We ran r²SCAN on HSE06 geometries on tungsten replacing hafnium next to fluorine replacing oxygen in HfZrO<sub>4</sub> (space group Pc) (polar orthorhombic phase, Hf and Zr in alternate (001) planes, charge +1, spin 1, on the O site with 2 Hf and 1 Zr at a mean 2.11 Å, about C1 symmetry, nucleus: O with 1 W at 2.07 Å, 2 Zr at 2.15 to 2.28 Å and 1 Hf at 2.23 Å, 2.07 Å from the atom with the most spin) (remark: in a test radical the isotropic part was over 25% off the all-electron value) and found that its ¹⁷O isotropic hyperfine coupling constant is -2.49 MHz and its anisotropic ¹⁷O hyperfine coupling constant b (A∥ = a + 2b) is 1.88 MHz.
When a regular Si-Si bond with added H and Cl near the interface of SiO2 on Si0.75Ge0.25(001) strained to Si (1.6 Å from interface 1 on the Si<sub>0.75</sub>Ge<sub>0.25</sub> side) is calculated with DFT (r2SCAN) (remark: one site in one model; shallow levels aren't counted), the lowest-energy charge state over the entire Si<sub>0.75</sub>Ge<sub>0.25</sub> bandgap is 0.00 e.
When a surface Al atom (bonded to 3 N and F; 1.8 Å below the adsorbate-free surface's top heavy atom) beside intact adsorbed CO on AlN(0001) with 0.75 F per top-layer Al atom (areal coverage of 1.00 per square nanometer) is calculated with r²SCAN+rVV10 (remark: the slab has an unscreened polarization field; a bond of the surface opens), the distance from Al to its nearest bonded N neighbour is 1.86 Å, the longest Al–N bond is 1.94 Å and the interatomic distance between bonded Al and F atoms is 1.93 Å.
When the reaction Ir(C2H4)2(acac)(g) + 9/4 CH3OH(g) → Ir(s) + 2 CH2CO(g) + 9/4 CO(g) + 5 CH4(g) (acac: acetylacetonate) is calculated with CCSD(T) with measured sublimation enthalpies, the ΔH_298K for the reaction is -0.13 eV.
When an adlayer of atomic Rh on Rh(100) (1.16 nm² cell) is calculated with optB88-vdW//rev-vdW-DF2 (remark: not checked against measurements), the E<sub>f</sub> per adsorbate at 0.9 nm⁻² (average, referenced to bulk Rh) is 0.76 eV, the E<sub>f</sub> per adsorbate at 13.8 nm⁻² (average, referenced to bulk Rh) is -0.01 eV and the E<sub>f</sub> per adsorbate at 17.2 nm⁻² (average, referenced to bulk Rh) is 0.10 eV.
We ran hybrid DFT (HSE06) on the Si_Hf substitutional defect near the interface of Hf<sub>0.5</sub>Zr<sub>0.5</sub>O<sub>2</sub>(100) in its orthorhombic phase on amorphous SiO<sub>2</sub> (6.3 Å deep on the o-Hf<sub>0.5</sub>Zr<sub>0.5</sub>O<sub>2</sub> side of interface 1, site bound to 7 O) (remark: one site in one model; this method missed its lab check) and found that its effective electron correlation energy, U_eff, of the defect in charge state 0 is 4.11 eV and its effective electron correlation energy, U_eff, of the defect in charge state -1 is -0.21 eV.
We ran DD-PBE0 on HSE06 geometries on scandium replacing hafnium next to magnesium replacing hafnium in o-HfO<sub>2</sub> (space group Pca2<sub>1</sub>) (charge 0, spin 1/2, about C1 symmetry, nucleus: Hf with 7 O at 2.05 to 2.21 Å, 2.16 Å from the atom with the most spin) (remark: a lower, rearranged state exists; the electron may be partly the host's own) and found that its spin density integrated over the atom's Voronoi cell is -0.015 electrons.
We ran TASK on r²SCAN geometries on the P-4m2 phase of Si<sub>3</sub>Ge with carbon substituted for 0.521% of its silicon atoms (1.9×10²⁰ dopants per cm³) (ordered alloy, q = 0 dopants in a periodic supercell, 4 Si first neighbours, undoped-host r2SCAN lattice parameters, -42m site symmetry, scalar-relativistic) (remark: not checked against measurements; another form is close in energy, and other methods may prefer it) and found that its energy shift of the top of the valence band on doping, with the cores of the host atoms lined up is -0.002 eV, its spectral weight retained by the valence band edge is 99 %, its VBM weight on C is 0.3 %, its CBM shift upon doping, with host-core alignment is -0.009 eV, its spectral weight retained by the conduction band edge is 99 % and its C character at the bottom of the conduction band is 0.0 %.
We ran DD-PBE0 on HSE06 geometries on zinc replacing gallium next to chlorine replacing oxygen in monoclinic Ga<sub>2</sub>O<sub>3</sub> (charge +1, spin 1/2, on the Ga site with 4 O at a mean 1.84 Å and the O site with 3 Ga at a mean 1.91 Å, about C1 symmetry, nucleus: Ga with 4 O at 1.82 to 1.88 Å, 3.12 Å from the atom with the most spin) (remark: the isotropic part lacks core polarization) and found that its gallium-69 contact hyperfine constant is -31.9 MHz and its axial hyperfine coupling constant b of ⁶⁹Ga (with A∥ = a + 2b) is 0.71 MHz.
When interstitial carbon in MoN (space group Pnma) (another low-energy site, C takes the site of one N and kicks it out, C with 6 Mo neighbors and 0.07 Å from the nearest ideal N site, host N off-lattice) is calculated with r²SCAN+rVV10 on rescaled r²SCAN geometries (remark: not checked against measurements), the energy above the r2SCAN most stable configuration, 6-fold Mo-coordinated C with host N shifted from its lattice positions, ZPE not included is 0.05 eV.
We ran ωB97M-V/SMD//B3LYP-D4 on the aqueous cleavage of the Si-C bond of Si(OSiH3)(OH)2-CH3 (a cluster model of a low-k organosilicate) by NH2O⁻ (3 further explicit waters, etchant at 1 mol/L, associative path) (remark: this method missed its lab check) and found that its G(reactant complex) − G(separated reactants) at 25 °C is -22.3 kJ mol⁻¹, its G(TS1) − G(separated reactants) for Si–O formation at 25 °C is 23.9 kJ mol⁻¹, its ΔG(INT) vs. separated reactants (adduct, 25 °C) is 9.4 kJ mol⁻¹, its Gibbs free energy of TS2 (Si–C bond cleavage with H transfer) relative to the separated reactants at 25 °C is 124.6 kJ mol⁻¹ and its G<sub>rel</sub> of the product complex (25 °C, reference: infinitely separated reactants) is -98.9 kJ mol⁻¹.
When the reaction Al(Me-amd)(CH3)2* → Al(CH3)2* + Me-amd* on Al/Cu-terminated θ-CuAl2(101) (Me-amd: N,N'-dimethylacetamidinate) is calculated with rev-vdW-DF2, the Al-N bond length in the transition state (breaking bond) is 2.72 Å, the magnitude of the imaginary frequency at the transition state in the rigid-slab approximation is 76 cm^-1, the net charge on the adsorbate at the saddle point (Bader partitioning) is -0.39 e and the zero-point energy contribution to the forward activation barrier is -0.03 eV.
We ran ωB97M-V//ωB97X-D3(BJ) on the protolysis reaction Ti(CH<sub>3</sub>)Cl<sub>3</sub>(g) + HN(CH<sub>3</sub>)<sub>2</sub>(g) → Ti(N(CH<sub>3</sub>)<sub>2</sub>)Cl<sub>3</sub>(g) + CH<sub>4</sub>(g) (remark: this method missed its lab check on transition metals' reaction enthalpies) and found that its H(products) − H(reactants) at 298 K is -123.7 kJ mol⁻¹, its molar Gibbs energy change on reaction at 100 °C and a pressure of 1 bar is -113.6 kJ mol⁻¹, its molar Gibbs energy change on reaction at 200 °C and a pressure of 1 bar is -110.3 kJ mol⁻¹, its molar Gibbs energy change on reaction at 300 °C and a pressure of 1 bar is -106.7 kJ mol⁻¹ and its molar Gibbs energy change on reaction at 400 °C and a pressure of 1 bar is -103.1 kJ mol⁻¹.
We ran r²SCAN ΔSCF on r²SCAN+rVV10 geometries on an F atom (bonded to C; F-C 1.36 Å; one of 2 alike) of intact adsorbed hexafluorobutadiene on bare GaN(10-10) (coverage 1.01 per nm²) (remark: its lab check passed, but had no case like this) and found that its F 1s BE (vs. E<sub>vac</sub> of the adsorbate-free surface, one-point calibration to experiment) is 690.63 eV.
When a W atom (in F4W; bonded to 4 F, and to 3 O of the surface) of the adsorbed product of the step WF5* → WF4* + F* (earlier: WF6 dissociates at its bond to F) on clean α-Al<sub>2</sub>O<sub>3</sub>(0001) slab (areal coverage of 0.73 per square nanometer) is calculated with r²SCAN on r²SCAN+rVV10 geometries (remark: the product may have lower forms), the W Bader charge (ground state) is 3.16 e.
We ran transition-state theory on ωB97M-V//r²SCAN+rVV10 on the etch step NF3(g) → F (on 1 Ga) + NF2 (on 1 P) (NF3 breaking its N-F bond) on (110)-oriented GaP with a clean surface (simulation cell with a 1.25 nm² cross-section parallel to the surface) (remark: not checked against measurements) and found that its log10 r (r in s⁻¹ per free site) from the gas phase at 1 Torr, 25 °C is -0.2, its log10 r (r in s⁻¹ per free site) from the gas phase at 1 Torr, 250 °C is 0.9, its log10 r (r in s⁻¹ per free site) from the gas phase at 1 Torr, 600 °C is 1.7, its log10 of the kinetic constant in s⁻¹ for the adsorbed molecule passing over the barrier at 25 °C is 6.7, its log10 of the kinetic constant in s⁻¹ for the adsorbed molecule passing over the barrier at 250 °C is 9.2 and its log10 of the kinetic constant in s⁻¹ for the adsorbed molecule passing over the barrier at 600 °C is 10.6.
We ran DD-PBE0 on r²SCAN geometries on an extra Rh atom in amorphous Sc2O3 (Fermi level at mid-gap) (remark: not checked against measurements; a learned potential made the glass) and found that its preferred charge state is 1 e.
When titanium replacing aluminum in MgAl<sub>2</sub>O<sub>4</sub> spinel (space group Fd-3m) (Δμ<sub>i</sub> = 0 for all elements, relative to the elemental phases) is calculated with rev-vdW-DF2 with HSE06 band edges (remark: not checked against measurements), the ΔH<sub>f</sub> (E<sub>F</sub> = E<sub>VBM</sub> + E<sub>g</sub>/2) is 0.44 eV and the thermodynamically stable charge state at E<sub>F</sub> = E<sub>VBM</sub> + E<sub>g</sub>/2 is 1 e.
When the etch step (*O)2Si(OH)2 + HF(g) + HF(g) → (*O)2SiF(OH) + HF(g) + H2O(g) (HF replacing OH, with a second HF as the proton's relay) on a-SiO<sub>2</sub> with 4.1 OH/nm² (initial Si site coordination: 4 O at 1.60/1.63/1.64/1.64 Å, A<sub>cell</sub> = 1.45 nm²) is calculated with transition-state theory on ωB97M-V//r²SCAN+rVV10 (remark: r2SCAN+rVV10 missed its lab check on barriers; a higher saddle may lie on the way; one patch of a glass that a learned potential made; one site of one small amorphous model; the products lie above the transition state; the surface is metastable, as it has a lower form), the log10 of the kinetic constant in s⁻¹ for the adsorbed molecule passing over the barrier at 25 °C is 0.2, the log10 of the kinetic constant in s⁻¹ for the adsorbed molecule passing over the barrier at 250 °C is 5.2 and the log10 of the kinetic constant in s⁻¹ for the adsorbed molecule passing over the barrier at 600 °C is 7.9.
We ran hybrid DFT (HSE06) on phosphorus replacing lanthanum in rhombohedral perovskite LaAlO<sub>3</sub> (remark: r2SCAN misplaces the host's 4f levels; the host's gap may be too narrow) and found that its (2+/0) transition level above the valence band is 2.39 eV and its (2+/0) transition level below the conduction band is 3.09 eV.
We ran r²SCAN+rVV10 on a polar Pca2_1 HfO<sub>2</sub>(111) slab between the (0001) faces of two ruthenium electrodes shorted together (6 cation planes thick, hcp Ru strained to fit the film, abrupt single-domain model, polarization counted from cubic fluorite, with 1 O removed for each outermost cation at its top interface, polarized toward the top interface) (remark: not checked against measurements) and found that its out-of-plane polarization P<sub>z</sub> of the film's central structure, evaluated at zero field with cubic fluorite as the reference is 27.0 μC cm⁻², its mid-film electric displacement is 25.9 μC cm⁻², its ε<sub>zz</sub> at the film center (relative to bulk at the same in-plane lattice) is 0.2 % and its average out-of-plane polar cation–anion displacement in the bulk is 0.17 Å.
When substitutional titanium in Al (space group Fm-3m) is calculated with DFT (r2SCAN) (remark: not checked against measurements), the Ti defect formation energy (reference: elemental bulk Ti) is -1.14 eV.
When a free-standing (110) film of 6 cation layers cut from rutile (P42/mnm) SnO2 (2×1 cell, bare, doped with 2 Al for Sn and 1 O vacancy per 43 Å² cell, dopants in the middle layers) is calculated with one-shot HSE06 on r²SCAN+rVV10 orbitals and geometries (remark: not checked against measurements), the solution energy (taking up corundum and giving off rutile SnO2) is 1.039 eV per Al.
When Si-O scission of Si(CH<sub>2</sub>OH)(OH)<sub>2</sub>-OSiH<sub>3</sub> by HF<sub>2</sub>⁻ in water, modelling a low-k film or a silane-derived monolayer (with 3 extra explicit water molecules and 1 M etchant, via an associative route) is calculated with ωB97M-V/C-PCM//B3LYP-D4 (remark: this method missed its lab check), the maximum Gibbs energy rise from the reactants or any minimum to a later transition state at 25 °C is 40.0 kJ mol⁻¹ and the common logarithm of the transition-state theory (TST) rate per bond per second in 1 molar etchant at 25 °C is 5.8.